DFT results

wolframite-type TaScO₄, Sc-site Li (Li_{Sc}), 1/4 substitution by DFT (r2SCAN) => lattice constant a 4.782 Å, b lattice parameter 5.770 Å, unit-cell edge length c 5.140 Å, ⟨d_NN⟩ (dopant site, 6-fold coordination) 2.141 Å, ΔV/V (per-atom volumes) 0.787 %